Simulation summary

According to DFT-r2SCAN, monoclinic Cr<sub>2</sub>HfTaC<sub>2</sub>N<sub>2</sub> in C2/m, monoclinic has a crystallographic density D<sub>x</sub> of 10.35 g/cm^3, a mean nearest-neighbour distance of 2.145 Å, a cell length a of 9.905 Å, a unit-cell parameter b of 3.129 Å, a c-axis lattice parameter of 10.85 Å and an angle between the a and c axes of the conventional cell of 100.5 deg.
At the DFT-r2SCAN level, Mo3Sb in Pm-3n (+3% biaxial strain in the (001) plane) shows a crystallographic density D<sub>x</sub> of 9.892 g/cm^3, a mean nearest-neighbour distance of 2.630 Å, a distance from antimony to the closest atom in its first coordination shell of 2.827 Å, a maximum first-shell bond length around antimony of 2.928 Å and a strain component in the direction normal to (001) of -1.972 %.
According to DFT-r2SCAN, HfWTi3C5 in R3m has a crystallographic density D<sub>x</sub> of 8.824 g/cm^3, a mean nearest-neighbour distance of 2.187 Å, a cell length a of 3.110 Å, a c-axis lattice parameter of 38.14 Å and an average distance from the Hf site to its 6 nearest neighbors of 2.263 Å.
At the DFT-HSE06 level, tetragonal Ba<sub>2</sub>Ag<sub>2</sub>ZnO<sub>2</sub>S<sub>2</sub> in I4/mmm, tetragonal shows a crystallographic density D<sub>x</sub> of 6.333 g/cm^3, a mean nearest-neighbour distance of 2.493 Å, a cell length a of 4.174 Å, a c-axis lattice parameter of 19.62 Å and an average distance from the S site to its 4 nearest neighbors of 2.678 Å.